Calculated properties

When Ta9SnPb2 (C2/m) is calculated with HSE06 (remark: doubtful), the E<sub>mix</sub> (ref. Ta<sub>3</sub>Sn and Ta<sub>3</sub>Pb, both P4/mmm) is -3.266 meV per atom.